Computed values

1. Ca2Mg3Al in P63/mmc: DFT-r2SCAN volume 26 Å^3/atom